Computed values

- low-density amorphous InGaZnO₄ (5.53 g/cm³), Ga atom (bonded to 5 O at 1.88 to 2.29 Å), melt-quench model no. 4, without defects: r²SCAN with semicore states (remark: such values missed their lab check; a learned potential made the glass) ⁷¹Ga C_Q 6.8 MHz